Simulation summary

According to TASK, Br substituting for S (site 1 of 4) in YInGeS4 (P21) (1 in 16) has a calculated width of the largest electronic gap close to E_F of 0.891 eV and a calculated energy gap between occupied and unoccupied states of 0.891 eV.
At the PBEsol level, AgSbSe3 (C2/m) shows a D(E) averaged from about 0.4 eV below to about 0.4 eV above E_F of 0.419 states/eV per atom.
According to r²SCAN-L, a 2D sheet of PtSnS3Se (No. 8) (layer count 1) has a calculated energy gap of 1.57 eV.
At the SCAN+rVV10 level, a neutral Ge-on-Ni antisite (13-fold site) in Ni2Ge (P-62m) (27-atom cell, Ge-rich) (remark: doubtful: it includes the strain energy of another functional's geometry) shows an E_f of 0.55 eV.
According to HSE06, Cd on the In site (Cd_In) (site 2 of 2) in Ga2In3N5 (No. 119) (on 1 of 15 sublattice sites) (remark: doubtful: it includes the strain energy of another functional's geometry) has a substitution energy E_sub of 2.76 eV.
At the PBEsol level, the Bi2ZnCaBa(100) surface (No. 36) (9.5-Å-thick slab) shows an ionization potential of 3.56 eV.
At the HSEsol level, the (010) surface of Sr4Ca3Zn2 (C2/m) (8.5 Å film) shows a calculated energy gap of 0.00 eV.
According to r2SCAN, the neutral N vacancy (V_N) in InZr2ScN (No. 123) (calculated in a cell of 30 atoms) has an average outward displacement of the defect's nearest neighbors of -0.009 angstrom and a maximum displacement of a host atom from its unrelaxed position of 0.062 angstrom.